We ran r2SCAN on LaMgPtIn3 (Cmcm) and found that its calculated density is 8.14 g cm⁻³, its energy relative to competing phases is 31 meV atom⁻¹, its cohesive energy is 3.76 eV/atom and its electronic DOS g(EF) is 0.32 per eV per atom.

When Li2NbO2F (P63/mmc) is calculated with r2SCAN, the magnetic moment per atom is 0.00 μB per atom.

We ran r2SCAN+rVV10 on RbZnPS4 (I-4) and found that its heat of formation is -0.84 eV/atom.

We ran r2SCAN on OsTcO4 (P21) and found that its heat of formation is -1.35 eV/atom.